Crystal & Symmetry & Method & Lowest ω_opt(Γ) (< 0 if imaginary) [1/cm] \\
\hline
WFe2Ni & I-4m2 & DFT-PBEsol & 179.0 \\